compound, case, method, remark, result
the aqueous cleavage of the Si-H bond of Si(GeH3)(SiH3)(OH)-H (a cluster model of SiGe) by water, "3 further explicit waters, in pure water, direct path with no adduct", PBE0-D3(BJ)/SMD//B3LYP-D4, this method missed its lab check, ΔG‡ at 25 °C (maximum rise in G from the reactants or any prior minimum) 97.7 kJ/mol; log10 of the Eyring rate constant per bond (s⁻¹) in pure water at 25 °C -4.3
aqueous In-O scission with HF as the etching species (In(OH)2(H2O)-OIn(OH)2(H2O) cluster for In2O3), "3 additional explicit waters, etchant concentration 1 mol/L, via initial coordination of the entering group to the metal", LC-ωPBE-D3(BJ)/SMD//B3LYP-D4, "this method missed its lab check; the metal has fewer neighbors than in many solids, so may react far more easily than its film; the metal may hold too few waters; ωB97M-V's barriers on metals are below measured ones; forms with a further bridge, which can be much lower, were left out", ΔG‡ at 25 °C (maximum rise in G from the reactants or any prior minimum) 53.7 kJ/mol; log10 of the pseudo-first-order Eyring rate constant per bond in s⁻¹ at 25 °C and 1 mol/L etchant 3.4